First-principles data

crystal  space group  functional  volume per atom [A^3/atom]
CuZr  Cm  MEAM (force field)  17.3